DFT results

We ran DFT (r2SCAN) on Ag2GeSTe2 [Cmc21] and found that its energy of formation is -0.13 eV per atom.
We ran BEEF-vdW on triclinic SrCaN2H [P-1, triclinic] and found that its energy of formation is -0.57 eV per atom.
We ran PET-MAD-S 1.6 (machine-learned potential) on monoclinic Ag2B2STe2Se [C2, monoclinic] and found that its energy of formation is -0.06 eV per atom.
When LiSnP [R-3m] is calculated with r2SCAN+D3(BJ) (remark: doubtful: it includes the strain energy of another functional's geometry), the energy of formation is -0.43 eV per atom.